Simulation summary

compound & symmetry & method & remark & formation enthalpy [eV per atom] \\
\hline
trigonal PdPt3Y2Si2 & P3m1, no. 156 & r2SCAN & - & -1.1 \\
triclinic ordered TaAs1.25P0.75 & P1, no. 1 & PBEsol & - & -0.6 \\
cubic AuCo4Lu & F-43m, no. 216 & WC & doubtful: it includes the strain energy of another functional's geometry & -0.2 \\
monoclinic In2Ag2GeO6 & C2/m, no. 12 & MACE-MPA-0+D3(BJ) (machine-learned potential) & - & -1.3 \\
tetragonal SnSrBa2O & P4/mmm, no. 123 & HSE06 & - & -1.5 \\
tetragonal RuRbKSe2Cl4 & I-4m2, no. 119 & PBEsol & - & -0.9 \\
rhombohedral Pt4Ge4TeS3 & R3, no. 146 & PET-MAD-S 1.6 (machine-learned potential) & - & -0.6 \\
Sn4C3Ge & I-42m & vdW-DF-cx & - & 0.8 \\
tetragonal AlCoCaSi2 & I-4m2, no. 119 & PBEsol & - & -0.5 \\
tetragonal BeGeSb2 & I-42d, no. 122 & PET-OMAD-S (machine-learned potential) & - & 0.1 \\
trigonal Al2Pt2Rh & P-3m1, no. 164 & PBEsol & - & -0.8 \\
tetragonal Fr2PBr5 & I4mm, no. 107 & HSE06 & - & -1.2 \\
rhombohedral ZnBiAsO & R-3m, no. 166 & LDA & doubtful: it includes the strain energy of another functional's geometry & -0.5 \\
rhombohedral Zn5Ni & R32, no. 155 & HSE06 & - & -0.1 \\
tetragonal GaZn2Y3 & P4/mmm, no. 123 & GAM & - & -0.4 \\
tetragonal AlAgTa & P4/nmm, no. 129 & PET-OMat-S (machine-learned potential) & - & -0.1 \\